Calculated properties

With r2SCAN+rVV10, we obtain for C₇H₁₂CuN₅S₃ [P2₁/m] an average electron effective mass of 3.40 m0.

Calculations on Sr₅O(AsO₄)₃ [P6₃/m] with DFT (r2SCAN) yield an average electron effective mass of 30.00 m0.

With r2SCAN+rVV10, we obtain for rubidium tantalum nickel sulfide (Rb₂TaNiS₄) [Fddd] an average electron effective mass of 9.10 m0.

With r2SCAN+rVV10, we obtain for LiI [P63/mmc] an average electron effective mass of 0.46 m0.

With r2SCAN+rVV10, we obtain for C₄H₈ClNO₂S [P2₁/c] an average electron effective mass of 8.00 m0.

Calculations on Ba2CdSe3 [Pnma] with r2SCAN+rVV10 yield an average electron effective mass of 0.28 m0.

Calculations on rubidium nickel iodide (RbNiI₃) [P6₃/mmc] with r2SCAN+U+rVV10 yield an average electron effective mass of 4.00 m0.

With r2SCAN+rVV10, we obtain for RbPaTe₂Cl [P2₁/m] an average electron effective mass of 20.00 m0.

With r2SCAN+rVV10, we obtain for As₂Te₂Se [R3̄m] an average electron effective mass of 0.13 m0.

Calculations on europium manganese iodide (EuMnI₄) [P2/m] with r2SCAN+U+rVV10 yield an average electron effective mass of 0.83 m0.

With DFT (r2SCAN), we obtain for calcium beryllium fluoride (CaBeF₄) [I4₁/amd] an average electron effective mass of 0.61 m0.

Calculations on CH5N3 [P212121] with r2SCAN+rVV10 yield an average electron effective mass of 0.97 m0.

Calculations on Sr3HgBr8 [R-3m] with r2SCAN+rVV10 yield an average electron effective mass of 0.46 m0.

With DFT (r2SCAN), we obtain for Sr₂InSbO₆ [C2/m] an average electron effective mass of 0.35 m0.

With r2SCAN+U+rVV10, we obtain for Rb₄MnSbCl₁₂ [P4/mmm] an average electron effective mass of 1.30 m0.

Calculations on sodium bismuth plutonium oxide (Na₂BiPuO₆) [R3] with DFT (r2SCAN) yield an average electron effective mass of 6.00 m0.